Cs2Sr4BiSbO10 in C2/m by DFT (r2SCAN) => mass density 5.955 g/cc, mean NN distance 2.263 Å, length of lattice vector a 7.700 Å, lattice constant b 11.39 Å, c-axis length 7.704 Å, cell angle beta (conventional cell) 114.0 degrees
CdSiSb2 in #122 by hybrid DFT (HSE06) => mass density 5.278 g/cc, mean NN distance 2.647 Å, length of lattice vector a 6.336 Å, c-axis length 12.04 Å, avg. distance from Sb to its 4 NNs 2.703 Å
Zr3Ta3SiGe2 in P-6 by DFT (r2SCAN) => mass density 9.981 g/cc, mean NN distance 2.704 Å, length of lattice vector a 7.094 Å, c-axis length 3.779 Å, avg. distance from Si to its 9 NNs 2.787 Å, avg. distance from Ge to its 9 NNs 2.764 Å
TiCo5 in #8 by DFT (PBEsol) => mass density 8.674 g/cc, mean NN distance 2.414 Å, avg. distance from Ti to its 12 NNs 2.522 Å
Mn6SiGe3 in #160 by DFT (r2SCAN) => mass density 6.543 g/cc, mean NN distance 2.502 Å, length of lattice vector a 5.139 Å, c-axis length 19.16 Å, avg. distance from Ge to its 6 NNs 2.535 Å, avg. distance from Si to its 6 NNs 2.558 Å
Cd4Al3GaAs4S4 in #160 by hybrid DFT (HSE06) => mass density 4.452 g/cc, mean NN distance 2.406 Å, length of lattice vector a 8.126 Å, c-axis length 20.12 Å, avg. distance from Ga to its 4 NNs 2.436 Å, avg. distance from Al to its 4 NNs 2.422 Å
RuCo2Rh6 in Immm by DFT (PBEsol) => mass density 12.06 g/cc, mean NN distance 2.595 Å, length of lattice vector a 3.696 Å, lattice constant b 7.890 Å, c-axis length 7.897 Å, avg. distance from Rh to its 12 NNs 2.627 Å
BaAg2GeSe4 in I-42m by DFT (r2SCAN) => mass density 5.724 g/cc, mean NN distance 2.577 Å, length of lattice vector a 7.154 Å, c-axis length 8.407 Å, average distance between each Se atom and its closest neighbour 2.363 Å; vs observed: BaAg2GeSe4 (orthorhombic, I222): density = 5.687 g/cm³ (X-ray density)
RbTl2Tb3S6 in #12 by DFT (PBEsol) => mass density 6.279 g/cc, mean NN distance 2.843 Å, length of lattice vector a 6.923 Å, lattice constant b 11.99 Å, c-axis length 7.765 Å, cell angle beta (conventional cell) 107.3 degrees
Y2Ru4BCP2 in #12 by DFT (r2SCAN) => mass density 7.494 g/cc, mean NN distance 2.138 Å, length of lattice vector a 10.96 Å, lattice constant b 3.823 Å, c-axis length 7.052 Å, cell angle beta (conventional cell) 90.57 degrees
NbVRh2In in #107 by DFT (r2SCAN) => mass density 9.731 g/cc, mean NN distance 2.662 Å, avg. distance from V to its 8 NNs 2.646 Å, avg. distance from Nb to its 8 NNs 2.723 Å
NaLiPbGeCl6 in R3 by DFT (PBEsol) => mass density 3.433 g/cc, mean NN distance 2.538 Å, length of lattice vector a 6.935 Å, c-axis length 18.20 Å, avg. distance from Li to its 6 NNs 2.618 Å, avg. distance from Na to its 6 NNs 2.758 Å
Hf3ZrNb2V2N8 in #1 by DFT (r2SCAN) => mass density 9.736 g/cc, mean NN distance 2.122 Å, length of lattice vector a 5.388 Å, lattice constant b 6.253 Å, c-axis length 6.352 Å, avg. distance from Hf to its 6 NNs 2.200 Å
Ta3VMn2Os2 in I4mm by DFT (r2SCAN) => mass density 15.50 g/cc, mean NN distance 2.622 Å, length of lattice vector a 4.335 Å, c-axis length 12.36 Å, avg. distance from Ta to its 14 NNs 2.843 Å, avg. distance from V to its 14 NNs 2.828 Å
Lu2Ni2Sn in #127 by DFT (r2SCAN) => mass density 10.50 g/cc, mean NN distance 2.666 Å, length of lattice vector a 7.210 Å, c-axis length 3.566 Å, avg. distance from Lu to its 6 NNs 2.782 Å
Li2HPS4 in #1 by DFT (PBEsol) => mass density 2.000 g/cc, mean NN distance 1.958 Å, length of lattice vector a 5.315 Å, lattice constant b 5.480 Å, c-axis length 6.195 Å, avg. distance from Li to its 4 NNs 2.455 Å
FrNa2Li3P2 in #166 by hybrid DFT (HSE06) => mass density 2.941 g/cc, mean NN distance 2.686 Å, length of lattice vector a 5.737 Å, c-axis length 20.91 Å, avg. distance from Li to its 2 NNs 2.376 Å
Cs2CdGeS4 in #82 by hybrid DFT (HSE06) => mass density 3.859 g/cc, mean NN distance 2.592 Å, length of lattice vector a 7.486 Å, c-axis length 8.893 Å, average distance between each S atom and its closest neighbour 2.226 Å
Mn4Al4Si3Ge in I4mm by DFT (PBEsol) => mass density 4.851 g/cc, mean NN distance 2.441 Å, length of lattice vector a 5.382 Å, c-axis length 11.46 Å, avg. distance from Ge to its 9 NNs 2.571 Å, avg. distance from Si to its 9 NNs 2.549 Å
Ca2Hg2Zn3S7 in #8 by hybrid DFT (HSE06) => mass density 4.375 g/cc, mean NN distance 2.428 Å, length of lattice vector a 29.82 Å, lattice constant b 4.084 Å, c-axis length 5.729 Å, cell angle beta (conventional cell) 101.1 degrees
Cu2ZnSiS3Se in #40 by DFT (PBEsol) => mass density 4.458 g/cc, mean NN distance 2.229 Å, length of lattice vector a 7.434 Å, lattice constant b 7.498 Å, c-axis length 10.58 Å, avg. distance from Se to its 4 NNs 2.366 Å
AlIn3Ga4P6Sb2 in #6 by DFT (r2SCAN) => mass density 4.598 g/cc, mean NN distance 2.455 Å, length of lattice vector a 7.096 Å, lattice constant b 4.096 Å, c-axis length 13.62 Å, cell angle beta (conventional cell) 99.98 degrees
Hf3ZrTi4Al6 in #44 by DFT (r2SCAN) => mass density 6.590 g/cc, mean NN distance 2.672 Å, length of lattice vector a 5.250 Å, lattice constant b 10.34 Å, c-axis length 9.096 Å, avg. distance from Hf to its 15 NNs 3.109 Å
Al4S4TeSe in Cm by r2SCAN+D3(BJ) => mass density 3.270 g/cc, mean NN distance 2.315 Å, lattice constant b 3.612 Å, c-axis length 6.060 Å, cell angle beta (conventional cell) 94.19 degrees, avg. distance from Se to its 4 NNs 2.694 Å